Formula, Space group, Method, "Rms displacement at 298 K (S, a) [Å]", "Rms displacement at 298 K (S, b) [Å]", "Rms displacement at 298 K (S, c) [Å]"
KAuS, Cmcm, r2SCAN+rVV10, 0.175, 0.143, 0.161